DFT results

Compound & Space group & Method & Remark & Result \\
\hline
monoclinic Y₄ScInN₆ & #6 & DFT-PBEsol & - & hole conductivity effective mass (directional harmonic mean) 0.394 mₑ; arithmetic mean of the Voigt and Reuss shear moduli 110.2 GPa; isotropic Young's modulus in the Voigt–Reuss–Hill (VRH) scheme 272.4 GPa; maximum zone-centre phonon frequency ω_max of the modelled cell 595.6 cm^-1; mixing enthalpy with respect to P2/m Sc₅InN₆ and P2/m Y₅InN₆ 28.52 meV per atom; VRH Poisson's ratio 0.235 \\
InGaSSe & R3m & MGGAC & - & hole conductivity effective mass (directional harmonic mean) 0.443 mₑ \\
YAuOSe & Cmme & DFT-PBEsol & doubtful & hole conductivity effective mass (directional harmonic mean) 0.265 mₑ \\
KLi2Bi & Pmmn & TASK & - & hole conductivity effective mass (directional harmonic mean) 0.390 mₑ \\
rhombohedral NaLi₂AsBr₆ & #148 & GAM & - & hole conductivity effective mass (directional harmonic mean) 2.563 mₑ \\
SnC5Si2 & I-4 & r2SCAN+SOC & - & hole conductivity effective mass (directional harmonic mean) 0.443 mₑ \\
rhombohedral CsRb₂InI₆ & #146 & DFT-PBEsol & doubtful & hole conductivity effective mass (directional harmonic mean) 5.508 mₑ \\
rhombohedral Ba₄TeSe₃ & #166 & DFT-PBEsol & - & hole conductivity effective mass (directional harmonic mean) 0.551 mₑ; arithmetic mean of the Voigt and Reuss shear moduli 21.39 GPa; isotropic Young's modulus in the Voigt–Reuss–Hill (VRH) scheme 54.02 GPa; C11 64.69 GPa; C12 20.61 GPa \\
monoclinic Sn₃Ge₃Se₂Te₄ & #8 & DFT (LDA) & doubtful: the cell's symmetry or starting geometry may have kept it from a lower structure & hole conductivity effective mass (directional harmonic mean) 0.183 mₑ \\
NaAgGa2Te4 & I-4 & DFT-r2SCAN & - & hole conductivity effective mass (directional harmonic mean) 0.305 mₑ; maximum zone-centre phonon frequency ω_max of the modelled cell 205.6 cm^-1 \\
trigonal CdTiSO₆ & #149 & r2SCAN+rVV10 & - & hole conductivity effective mass (directional harmonic mean) 2.481 mₑ \\
BaB2GeO6 & R-3 & DFT-PBEsol & doubtful & hole conductivity effective mass (directional harmonic mean) 2.364 mₑ \\
tetragonal RbK₂OCl & #127 & DFT-r2SCAN & - & hole conductivity effective mass (directional harmonic mean) 1.244 mₑ; 50th-percentile optical transition energy 9.212 eV \\
monoclinic Zn₂Si₂PSb₃ & #5 & DFT-r2SCAN & - & hole conductivity effective mass (directional harmonic mean) 0.159 mₑ \\
tetragonal Ba₃PtO₄ & #139 & r2SCAN+rVV10 & doubtful & hole conductivity effective mass (directional harmonic mean) 2.813 mₑ \\
monoclinic ZrSn₃S₆Se₂ & #12 & DFT-PBEsol & doubtful: the gap is so narrow that the bands may be inverted & hole conductivity effective mass (directional harmonic mean) 0.685 mₑ \\
Rb2Au2Se3S & Amm2 & WC & - & hole conductivity effective mass (directional harmonic mean) 4.029 mₑ; mixing enthalpy with respect to P4/mbm RbAuS₂ and P4/mbm RbAuSe₂ 3.014 meV per atom \\
hexagonal KBaAs & #194 & DFT-PBEsol & - & hole conductivity effective mass (directional harmonic mean) 0.183 mₑ; arithmetic mean of the Voigt and Reuss shear moduli 16.97 GPa; isotropic Young's modulus in the Voigt–Reuss–Hill (VRH) scheme 42.56 GPa; C11 52.31 GPa; C12 28.87 GPa \\
monoclinic Si₃GeCl₈ & #6 & rVV10 & - & hole conductivity effective mass (directional harmonic mean) 0.699 mₑ; arithmetic mean of the Voigt and Reuss shear moduli 7.45 GPa; isotropic Young's modulus in the Voigt–Reuss–Hill (VRH) scheme 18.77 GPa; maximum zone-centre phonon frequency ω_max of the modelled cell 575.8 cm^-1; mixing enthalpy with respect to Pnma SiCl₂ and Pnma GeCl₂ 3.239 meV per atom; VRH Poisson's ratio 0.259 \\
monoclinic AgAuSnO₂ & #15 & DFT-r2SCAN & doubtful & hole conductivity effective mass (directional harmonic mean) 0.455 mₑ \\
monoclinic SrSn₅Te₆ & #12 & DFT-PBEsol & - & hole conductivity effective mass (directional harmonic mean) 0.094 mₑ; arithmetic mean of the Voigt and Reuss shear moduli 25.30 GPa; isotropic Young's modulus in the Voigt–Reuss–Hill (VRH) scheme 63.79 GPa; VRH Poisson's ratio 0.261; longitudinal wave speed cL in a polycrystal 3.543 km/s \\
orthorhombic TlIn₄I₂Br₃ & #44 & DFT-PBEsol & - & hole conductivity effective mass (directional harmonic mean) 0.239 mₑ; maximum zone-centre phonon frequency ω_max of the modelled cell 100.1 cm^-1; mixing enthalpy with respect to Immm TlIn₄I₅ and Immm TlIn₄Br₅ 8.035 meV per atom \\
trigonal Sr₂CaTe₃ & #164 & DFT-r2SCAN & - & hole conductivity effective mass (directional harmonic mean) 0.371 mₑ \\
monoclinic Cd₅ZnSe₄Te₂ & #8 & rev-vdW-DF2 & doubtful: the gap is so narrow that the bands may be inverted & hole conductivity effective mass (directional harmonic mean) 0.124 mₑ \\